Simulation summary

Task: estimate the PBEsol result for BNbO4 [I41/amd].
Answer: calculated band gap 2.5 eV

Q: What does B3LYP give for InAlN2 [P3m1] (on the lattice of GaAlN2)?
A: The calculated band gap is 2.4 eV.
Measurements on Al0.5In0.5N (alloy, wurtzite, P63mc) find an optical gap of 2.56 eV (film, sputtered on sapphire, degenerate n-type 10^20-10^21 cm-3, Burstein-Moss shifted).

Q: What does PBEsol give for a 2D form of TiVSe$_{2}$Te$_{2}$ (-1% biaxial strain in its plane)?
A: The calculated band gap is 0.0 eV.

Task: estimate the PBE+D3(BJ) result for VMoS2Se2 [P-6m2] (at 4.5 GPa).
Answer: calculated band gap 0.0 eV